Simulation summary

At the HSE level, Zr₆CO₂ (P3̄1m, No. 162) (remark: doubtful: it includes the strain energy of another functional's geometry) shows an enthalpy of formation of -1.47 eV atom⁻¹.
According to vdW-DF-C09, InGa2Al2P5 (I-4m2) has an electron effective mass of 0.28 m0.